DFT results

crystal & symmetry & system & functional & remark & result \\
\hline
InAgCuY & F-43m, No. 216 & - & DFT-r2SCAN & - & theoretical bandgap energy 0.00 eV \\
ZnGaON & Pca21 & (110) surface, ending in GaN over GaN and, on the other side, ending in ZnO over GaN & DFT-r2SCAN & - & averaged surface energy E$_{surf}$ 1.60 J/m2; occupied surface-state level above the bulk VBM 0.14 eV; directionally averaged mean tensile surface stress f -0.6 N/m \\
Cr$_2$VC & Cmcm, No. 63 & Si at infinite dilution & DFT-r2SCAN & it replaces V & solution energy at the solubility limit 0.75 eV; relaxation volume ΔV$_{rel}$ -0.6 Å³ per solute atom \\
GaIn$_3$N$_4$ & Cm, No. 8 & vacant nitrogen site, site 2a at 0.43 0 0.1 & DFT-HSE06 & further charges may be stable & E(1+/0) - E$_{VBM}$ 1.02 eV; E$_{CBM}$ - E(1+/0) 0.00 eV \\
α-NaFeO2-type potassium bismuth sulfide & - & tin atom occupying a bismuth lattice site & r2SCAN+rVV10 with HSE06 band edges & - & unpaired-electron count n$_{unp}$ at a net charge of +1 0.00; unpaired-electron count n$_{unp}$ at a net charge of 0 1; unpaired-electron count n$_{unp}$ at a net charge of -1 0.00 \\
SnKPS$_4$ & P2$_1$/c, No. 14 & vacant sulfur site, site 4e at 0.13 0.08 0.93, in the growth that favours it most & r2SCAN with HSE06 band edges & further charges may be stable & E$_{form}$ at the VBM (q = +2) -0.37 eV; E$_{form}$ at the VBM (q = +1) 0.34 eV; E$_{form}$ at the VBM (q = 0) 0.84 eV \\
dicalcium hexaborate & P2$_1$/c, No. 14 & hydrogen in an interstitial position & DD-RSH-CAM & - & E(1+/1-) - E$_{VBM}$ 5.69 eV; E$_{CBM}$ - E(1+/1-) 4.27 eV \\
Au2(Se2O5)(SeO3)2 & C2/c & interstitial Cu & r2SCAN with HSE06 band edges & - & E(2+/1+) - E$_{VBM}$ 0.98 eV; E$_{CBM}$ - E(2+/1+) 2.00 eV; E(1+/0) - E$_{VBM}$ 2.16 eV; E$_{CBM}$ - E(1+/0) 0.82 eV \\
IrYF$_7$ (100) surface & P2$_1$/c, No. 14 & F termination above F & DFT-r2SCAN & - & vertical relaxation of surface fluorine (negative towards the centre of the slab) 0.06 Å \\
BiSb3S6 & P21/m & (10-1) surface, ending in Sb over S and S & r2SCAN+rVV10 & - & vertical relaxation of surface antimony (negative towards the centre of the slab) -0.10 Å \\
La2Ir3Sb4 & Pnma & (001) surface, ending in La over IrSb2 and, on the other side, ending in Sb over IrSb & DFT-r2SCAN & - & averaged surface energy E$_{surf}$ 1.10 J/m2; directionally averaged mean tensile surface stress f 0.5 N/m \\
TaS$_4$ (10-1) surface & C2/c, No. 15 & S termination above 2 S and S, from the bulk band edges & DFT-HSE06 & - & electron affinity (EA) 3.52 eV \\